[r²SCAN+rVV10] Cd2HgTe2Se(010) slab in No. 36: surface energy γ = 0.30 J m-2
[DFT-r2SCAN] Zn4Ni15As(101) slab in No. 123: surface energy γ = 2.19 J m-2
[r²SCAN+rVV10] ZnBa3Te2S3(31-40) slab in No. 176: surface energy γ = 0.45 J m-2
[DFT-r2SCAN] LiPd2Be15 in P-6m2, (20-21) surface: surface energy γ = 2.16 J m-2
[DFT-r2SCAN] Tl2GaAlTe4 in I-42m, (100) surface: surface energy γ = 0.18 J m-2
[DFT-r2SCAN] CdGe8S(10-17) slab in No. 160: surface energy γ = 0.96 J m-2
[r²SCAN+rVV10] Y5SnS4 in I4/m, (310) surface: surface energy γ = 0.78 J m-2
[DFT-r2SCAN] Pt2Os6CaSrSb24(11-20) slab in No. 148 (remark: may be polar): surface energy γ = 1.12 J m-2
[DFT-r2SCAN] BiDy6O12(10-11) slab in No. 148 (remark: may be polar): surface energy γ = 1.17 J m-2
[r²SCAN+rVV10] CdIn2SnAs4 in I-4, (001) surface: surface energy γ = 0.80 J m-2
[r²SCAN+rVV10] Sn3PbO8(001) slab in No. 10: surface energy γ = 1.54 J m-2
[DFT-r2SCAN] NiLaP(20-23) slab in No. 194, NSP calculation: surface energy γ = 1.27 J m-2
[r²SCAN+rVV10] PdSiSe3(100) slab in No. 12: surface energy γ = 0.17 J m-2
[r²SCAN+rVV10] Sn2Ag3Ge3P6(110) slab in No. 217 (remark: may be polar): surface energy γ = 1.00 J m-2
[DFT-PBEsol] AlTa5Sb2(211) slab in No. 140: surface energy γ = 1.94 J m-2
[DFT-r2SCAN] CdAs(001) slab in No. 61: surface energy γ = 0.48 J m-2
[r²SCAN+rVV10] TeSeO4(101) slab in No. 55: surface energy γ = 0.52 J m-2
[DFT-r2SCAN] Ni5O4S in P63/mmc, (0001) surface, another cut (remark: may be polar): surface energy γ = 2.65 J m-2
[DFT-r2SCAN] Bi2PdRh2Mg(111) slab in No. 65: surface energy γ = 0.59 J m-2
[r²SCAN+rVV10] NiAs-type magnesium polonide(21-30) slab in No. 194: surface energy γ = 0.50 J m-2
[DFT-r2SCAN] CuMgSb(110) slab in No. 120: surface energy γ = 0.63 J m-2
[r²SCAN+rVV10] trifluoramine (NF3) in No. 173, (20-23) slab: surface energy γ = 0.09 J m-2
[DFT-r2SCAN] AlIrNb6(221) slab in No. 200: surface energy γ = 2.61 J m-2
[DFT-r2SCAN] Al3Co(10-11) slab in No. 194, NSP calculation: surface energy γ = 1.69 J m-2
[DFT-r2SCAN] Ir2SrAs2(112) slab in No. 129: surface energy γ = 0.79 J m-2
[DFT-r2SCAN] Be2CuBS4(010) slab in No. 31: surface energy γ = 0.51 J m-2
[DFT-r2SCAN] Ti3N in R-3c, (11-23) surface: surface energy γ = 2.23 J m-2
[DFT-r2SCAN] AlMn2Na5F12(112) slab in No. 2: surface energy γ = 0.49 J m-2
[DFT-r2SCAN] dirubidium peroxide (Rb2O2) in No. 71, (011) slab: surface energy γ = 0.17 J m-2
[DFT-r2SCAN] TcZr8(11-3) slab in No. 12: surface energy γ = 1.69 J m-2
[DFT-r2SCAN] monoclinic tridymite (silicon(IV) oxide) in No. 9, (10-1) slab (remark: may be polar): surface energy γ = 2.22 J m-2 [observed: SiO2 (amorphous): mean surface energy 0.27 J/m² (surface enthalpy)]
[DFT-r2SCAN] TlSbP2S6 in P21, (10-1) surface: surface energy γ = 0.09 J m-2